Formula  System  Functional  Remark  Result
transition state of the gas-phase reaction Si(CH3)2(N(CH3)2)2 + SiH(OSiH3)3 → Si(CH3)2(N(CH3)2)(Si(OSiH3)3) + HN(CH3)2  singlet path; second reactant: a molecular model of a hydride; surface modeled: silica  ωB97X-D3(BJ)  -  imaginary frequency magnitude 102 1/cm; net charge of the first reactant fragment from Hirshfeld population analysis 0.40 e
Tc–Cd pair (neutral atoms, isolated)  lowest electronic state found, relative to the separated-atom limit  scalar-relativistic CCSD(T)  not checked against measurements  interatomic potential at 0.9 Å 349.7 eV; interatomic potential at 1 Å 219.8 eV; interatomic potential at 1.1 Å 142.8 eV; interatomic potential at 1.2 Å 94.97 eV; interatomic potential at 1.3 Å 63.97 eV; interatomic potential at 1.5 Å 30.05 eV
cyclic adsorbate cyclo[C(CH<sub>3</sub>)CH<sub>2</sub>CH<sub>2</sub>CH<sub>2</sub>CH<sub>2</sub>CH<sub>2</sub>] on a Mo(110) slab  -  rev-vdW-DF2  this method missed its lab check  formation energy relative to CH<sub>4</sub>(g) and H<sub>2</sub>(g) 4.25 eV
the gas-phase reaction SiCl3(CH2CH2CH3) + B(OH)(OSiH3)2 → SiCl2(CH2CH2CH3)(OB(OSiH3)2) + HCl  second reactant: a molecular model of boron's hydroxyl; surface modeled: silica  transition-state theory with Eckart tunneling on r2SCAN-D4//ωB97X-D3(BJ)  not checked against measurements; part of the path wasn't followed, so the barrier may be higher  log10(k<sub>∞</sub>/cm³ molecule⁻¹ s⁻¹) at 100 °C -29.2; log10(k<sub>∞</sub>/cm³ molecule⁻¹ s⁻¹) at 200 °C -26.5; log10(k<sub>∞</sub>/cm³ molecule⁻¹ s⁻¹) at 300 °C -24.7; log10(k<sub>∞</sub>/cm³ molecule⁻¹ s⁻¹) at 400 °C -23.4
91° (9 -1 2)/(0 1 -5) asymmetric grain boundary in C11b WSi<sub>2</sub>  -  DFT-r2SCAN  a lower structure may exist  largest interstitial site radius, center to nearest nucleus 2.17 Å
HF on fluorinated α-Al<sub>2</sub>O<sub>3</sub>(0001), bridging F density 15.3 × 10¹⁴ cm⁻²  0.73 intact molecules per nm²  r2SCAN+rVV10  -  energy cost of deforming the surface to its adsorbed geometry 0.01 eV; deformation energy of the adsorbate 0.01 eV; interaction energy (E<sub>int</sub>) of the distorted fragments, adsorbate and surface -0.18 eV; nonlocal dispersion contribution to the adsorption energy -0.06 eV; ZPE change on adsorption 0.04 eV; maximum adsorbate vibrational wavenumber (harmonic approximation) 4012 1/cm
non-crystalline In-Ga oxide of metal composition In:Ga = 2:1  Ga atom (bonded to 4 O; to 5 O without the defect; 2.49 Å from the defect) at an O vacancy (charge 0; the missing O was bonded to 1 In and 2 Ga; nearest metals In at 1.7 Å, Ga at 1.8 Å, Ga at 2.5 Å, Ga at 3.3 Å and In at 3.4 Å)  HSE06 on r2SCAN geometries  such values missed their lab check; a learned potential made the glass; includes a lasting rearrangement of the glass  ⁷¹Ga quadrupolar coupling constant C_Q 22.1 MHz
bare silicon (001) surface with a 2×1 reconstruction  band of the Ge-H stretch of GeH bonded to three Si (one mode per cell) at the reacting site after the step GeH4(g) → GeH3* + H* (at neighbouring atoms of two dimers in one row (bare Ge and bare Ge)), 2.4 nm² supercell  r2SCAN+rVV10  not checked against measurements; this method's intensities are noisy on Si and Ge, and weak ones by twofold or more; the product may have lower forms  infrared intensity I<sub>⊥</sub> (per cell, field perpendicular to the surface plane) 16 km/mol